| Crystal | Space group | Case | Theory | Remark | Energy per atom referenced to the C2/m-ordered phase with 56% unlike pairs [meV/atom] |
|---|---|---|---|---|---|
| monoclinic BiSbSeTe₂ | C2/m | C2/m ordering, 67% unlike pairs | LDA | doubtful: it includes the strain energy of another functional's geometry | 0.735 |